1. Y-Au-Al compound Y4Au3Al in Pmm2, no. 25, neutral Au_{Y} (next to 4 Al and 3 Au), supercell size: 32 atoms, reference: pure elements: PET-MAD-S 1.6 (machine-learned potential) E_form 0.7 eV
2. V3MnO8 (vanadium manganese oxide) in C2, no. 5, neutral Va_{V} (site 2 of 2), supercell size: 24 atoms, reference: pure elements: HSE06 hybrid DFT (remark: not the ground state; doubtful: it includes the strain energy of another functional's geometry) E_form 10.7 eV
3. Y-Fe-Al-Sn compound Y3FeAl3Sn2 in P-62m, no. 189, neutral Fe_{Sn}, supercell size: 27 atoms, reference: pure elements: HSE06 hybrid DFT (remark: doubtful: it includes the strain energy of another functional's geometry) E_form -0.1 eV
4. Ga2 In2 S1 Se3 in P3m1, no. 156, neutral v_{Se} (site 5 of 6), supercell size: 48 atoms, reference: pure elements: HSE06+D3(BJ) (remark: doubtful: it includes the strain energy of another functional's geometry) E_form 3.6 eV
5. aluminum hydride in Cmcm, no. 63, neutral v_{H} (site 2 of 4), supercell of 72 atoms, under aluminum-rich conditions: DFT (PBEsol) E_form 1.3 eV
6. La4Rh3 in I-43d, neutral Rh vacancy, 28-atom cell, Rh-rich: vdW-DF3-opt2 (remark: doubtful: it includes the strain energy of another functional's geometry) E_form 1.4 eV
7. Pb4Sn3S5Se2 in Cm, neutral Pb-on-Sn antisite (site 1 of 3), 42-atom cell, from the pure elements: r²SCAN-L (remark: doubtful: it includes the strain energy of another functional's geometry) E_form -0.5 eV
8. La-In compound La7In in Fm-3m, no. 225, neutral v_{La} (next to 2 In and 10 La), supercell of 32 atoms, under lanthanum-rich conditions: r²SCAN+SOC E_form 1.3 eV
9. Ge1 K1 La1 S4 in P21, no. 4, neutral Ge_{S} (site 3 of 4), supercell size: 28 atoms, reference: pure elements: DFT (PBEsol) E_form 3.5 eV
10. Hf-Au-Ag compound HfAuAg in I4mm, no. 107, neutral v_{Hf}, supercell size: 27 atoms, reference: pure elements: r2SCAN meta-GGA E_form 0.8 eV
11. Pt7Ni5 in P2/m, neutral Ni vacancy (next to 5 Ni and 7 Pt), 24-atom cell, Pt-rich: HSE06 hybrid DFT (remark: doubtful: it includes the strain energy of another functional's geometry) E_form 1.1 eV
12. Se2 Te1 Zn3 in C222, no. 21, neutral v_{Zn} (next to 3 Se and 1 Te), supercell size: 24 atoms, reference: pure elements: DFT (PBEsol) E_form 2.7 eV
13. CdZn2S3 (cadmium zinc sulfide) in Imm2, no. 44, neutral Zn_{Cd}, supercell size: 30 atoms, reference: pure elements: r2SCAN meta-GGA E_form -0.3 eV
14. O6 Pb2 Sb1 Y1 in C2/m, no. 12, neutral Y_{Sb}, supercell size: 40 atoms, reference: pure elements: r2SCAN meta-GGA E_form -1.3 eV
15. Ca-Mg-Cu compound CaMg2Cu2 in I4/mmm, no. 139, neutral Ca_{Cu}, supercell size: 25 atoms, reference: pure elements: DFT (PBEsol) E_form 1.5 eV
16. Ca-Cu-In compound CaCuIn in P31m, no. 157, neutral Cu_{In}, supercell size: 27 atoms, reference: pure elements: optB88-vdW (remark: doubtful: it includes the strain energy of another functional's geometry) E_form 0.8 eV